Calculations on Al-substituted ZnSe (F-43m, Zn-site dopant fraction 6.25%, dopant concentration 1.4×10²¹ cm⁻³) (periodic array of neutral dopants, at the undoped r2SCAN lattice) with r2SCAN meta-GGA (remark: the same calculation in HSE06 missed its lab check) yield a spin–orbit coupling (SOC) correction to the optical mass for rigid-band filling of the pure host to the same electron density of 0.0 %.